HSE06@PBE run on orthorhombic GeZrO4 (Cmmm), (010) slab, 13.4 Å thick layer finished: electron affinity (EA) = 5.55 eV